Computed values

| formula | space group | case | method | remark | result | lab value |
|---|---|---|---|---|---|---|
| In₄CdP₄S | #160 | (0001) in-plane biaxial strain of +1% | r²SCAN | - | harmonic mean of the directional hole effective masses 0.203 m₀; total energy per atom referenced to zero strain 2.090 meV per atom; avg. in-plane stress (+ = tension) 1.324 GPa | - |
| C22H12N2O2S | P-1 | at 1.5 GPa | r²SCAN+D3(BJ) | doubtful | harmonic mean of the directional hole effective masses 4.971 m₀ | - |
| AuLaCaSSe₂ | #63 | pressure: 4 GPa | r²SCAN | - | harmonic mean of the directional hole effective masses 0.794 m₀ | - |
| Li3PSe4 | Pmn21 | -2.4% biaxial strain in the (010) plane | HISS | doubtful | harmonic mean of the directional hole effective masses 1.261 m₀ | - |
| coesite (SiO₂) | - | (010) in-plane biaxial strain of -1.6% | r²SCAN | - | harmonic mean of the directional hole effective masses 3.413 m₀; total energy per atom referenced to zero strain 5.161 meV per atom; avg. in-plane stress (+ = tension) -4.082 GPa | - |
| Cd₂Mg₂SSe₂Te | #38 | - | OFR2 | - | harmonic mean of the directional hole effective masses 0.389 m₀ | - |
| Ir₄P₄Se₃S | #146 | - | PBEsol | - | harmonic mean of the directional hole effective masses 0.478 m₀ | - |
| NbTaI₆Br₂ | #5 | - | SG4 | doubtful: the gap is so narrow that the bands may be inverted | harmonic mean of the directional hole effective masses 0.758 m₀ | - |
| Mg₃Sr₂BaO₆ | #5 | shear strain of +3% between the [100] and [010] directions | vdW-DF2 | - | harmonic mean of the directional hole effective masses 2.872 m₀ | - |
| MgSn3O4 | I4mm | on the lattice of CdSn3O4 | r²SCAN | - | harmonic mean of the directional hole effective masses 1.166 m₀ | - |
| ZnCu₂GeS₂Se₂ | #1 | - | r²SCAN | - | harmonic mean of the directional hole effective masses 0.309 m₀ | - |
| SiC | #156 | (11-20) in-plane biaxial strain of -2% | LDA | - | harmonic mean of the directional hole effective masses 0.586 m₀ | SiC (6H, P63mc): hole mass = 1 m_e (p-type, Hall measurements) |
| Lu₃O₄I | #123 | - | r²SCAN | - | harmonic mean of the directional hole effective masses 1.172 m₀; G_VRH 37.52 GPa; E_VRH 95.27 GPa; elastic stiffness coefficient c11 212.1 GPa; elastic stiffness coefficient c12 75.83 GPa | - |
| Ga₆AsP₅ | #21 | - | r²SCAN | - | harmonic mean of the directional hole effective masses 0.211 m₀ | - |
| In₂Zn₄AsPN₈ | #6 | - | r²SCAN | doubtful | harmonic mean of the directional hole effective masses 1.032 m₀ | - |
| MgPbAsO₄F | #15 | - | PBEsol | - | harmonic mean of the directional hole effective masses 1.780 m₀ | - |
| NiRbO₆I | #149 | pressure: 1.5 GPa | LDA | - | harmonic mean of the directional hole effective masses 3.697 m₀ | - |
| C₆H₁₂N₂S₄ | #2 | - | r²SCAN+D3(BJ) | doubtful | harmonic mean of the directional hole effective masses 2.117 m₀ | - |
| CoPbNaH₆ | #216 | - | r²SCAN | doubtful | harmonic mean of the directional hole effective masses 1.762 m₀ | - |
| C₂Br₄ | #14 | pressure: 2 GPa | rev-vdW-DF2 | doubtful | harmonic mean of the directional hole effective masses 1.807 m₀ | - |
| Cd₂Ge₃O₈ | #12 | - | r²SCAN | doubtful | harmonic mean of the directional hole effective masses 1.865 m₀ | - |
| β-WO₃ | #60 | (001) in-plane biaxial strain of -1% | PBEsol | doubtful | harmonic mean of the directional hole effective masses 1.840 m₀ | - |
| GaInO₃ | #36 | (010) in-plane biaxial strain of +1% | r²SCAN+D3(BJ) | - | harmonic mean of the directional hole effective masses 1.478 m₀; total energy per atom referenced to zero strain 1.807 meV per atom; avg. in-plane stress (+ = tension) 2.500 GPa | - |
| C6H18Cr2N12 | R-3 | +1.6% uniaxial strain along [1-100], other dimensions held | HSE06 | doubtful | harmonic mean of the directional hole effective masses 6.603 m₀ | - |